| formula | symmetry | system | measured | method | result |
|---|---|---|---|---|---|
| Sm3Au3Bi4 | I-43d | (3 3 2) surface plane | - | r²SCAN | γ_surf 0.8 J m-2 |
| Rb2Pb2O3 | I2_13 | - | - | HSEsol | formation energy per atom -1.2 eV atom⁻¹ |
| Cu2MgSiS4 | I-42m | - | Cu2MgSiS4 (phase not stated): density 3.392 g/cm³ (X-ray density, orthorhombic) | r2SCAN+rVV10 | crystal density 3.48 g/cc; cohesive energy per atom 4.24 eV atom⁻¹ |
| CaC2 | I4/mmm | - | formation enthalpy -14.1 kcal/mol (tetragonal) | the RPA on formation and cohesion (on r2SCAN's orbitals) | energy of formation from the elements within the RPA -0.23 eV atom⁻¹; E_coh (RPA) 5.48 eV atom⁻¹ |
| P2S3 | C2/m | - | - | r2SCAN+rVV10 | total magnetic moment per atom 0.0 μB per atom |
| Rb3TlF6 | I4/mmm | - | - | r²SCAN | formation energy per atom -2.5 eV atom⁻¹ |
| zircon-type HfSiO4 | - | - | HfSiO4 (phase not stated): electronic permittivity 3.8 | r²SCAN | ion-clamped dielectric constant (r²SCAN) 3.71 |
| TiFe14Al | Cmmm | - | - | r2SCAN+DMFT at 600 K with a fixed double counting | magnetic-ion character at the poorer band edge in DMFT, set to 0 if gapless or if a wide band determines the gap 0.00 %; DMFT average long-lived local moment per Fe atom 1.50 Bohr magnetons |
| spinel CdAl2O4 | Fd-3m | - | - | r²SCAN | calculated energy band gap 3.4 eV |
| Zr3TiFe8 | R3m | - | - | r²SCAN | formation energy per atom -0.2 eV atom⁻¹ |
| chalcopyrite BeSnAs2 | - | - | - | r²SCAN | V/N 22 Å^3/atom |
| CaAg4Ga2 | I4/mmm | - | - | r²SCAN | bulk modulus K 77 GPa |
| SrCeH4 | P4/mmm | - | - | r²SCAN | relative mass loss Δm/m0 for the first H2 release step 0.87 % |
| andalusite-type Al2GeO5 | - | - | - | HSE | calculated minimum vertical gap between the valence and conduction bands 5.74 eV; crystal density 3.80 g/cc; energy relative to competing phases 9 meV atom⁻¹ |
| ZnGa2GeN4 | I-42m | - | - | AFQMC on cohesion (against r2SCAN) | AFQMC correction to E_coh 0.09 eV atom⁻¹ |
| Hf2NbAl | Fm-3m | - | - | r²SCAN | bulk modulus K 132 GPa |
| AlTi2O5 | Cmcm | - | - | r2SCAN+U | crystal density 3.86 g/cc; energy relative to competing phases 37 meV atom⁻¹ |
| HfTa3Si2 | Fmm2 | - | - | r²SCAN | total magnetic moment per atom 0.0 μB per atom |
| Cs2SiI6 | Fm-3m | - | - | AFQMC on cohesion (against r2SCAN+rVV10) | AFQMC correction to E_coh 0.01 eV atom⁻¹ |
| BaAu3Sb | P4/nmm | (2 0 1) surface plane | - | r²SCAN | electron work function 3.5 eV |
| KLi2Sb | Fm-3m | - | - | derived from AFQMC on cohesion (with the RPA's size correction) | electron correlation contribution to the cohesive energy 1.15 eV atom⁻¹ |
| Rb3HTe | Pm-3m | - | - | r2SCAN+rVV10 | crystal density 3.75 g/cc; energy relative to competing phases -31 meV atom⁻¹; cohesive energy per atom 2.33 eV atom⁻¹ |
| TeO3 | R-3c | - | - | r2SCAN+rVV10 | total magnetic moment per atom 0.0 μB per atom |
| Ag2MgSiSe2S2 | C2 | - | - | r²SCAN | formation energy per atom -0.7 eV atom⁻¹ |